First-principles data

Q: What does r2SCAN+rVV10 give for a neutral S atom on C's site in H-terminated 3C-SiC(001)-(2×1) (1.52 nm² surface cell) (remark: this method missed its lab check)?
A: The segregation energy from the eighth atomic layer to the second atomic layer (negative if favourable) is -0.20 eV, the segregation energy from the eighth atomic layer to the fourth atomic layer (between the dimer rows) (negative if favourable) is 0.05 eV, the segregation energy from the eighth atomic layer to the fourth atomic layer (under a dimer row) (negative if favourable) is 0.59 eV and the layer-8-to-layer-6 segregation energy, negative if favored is 0.19 eV.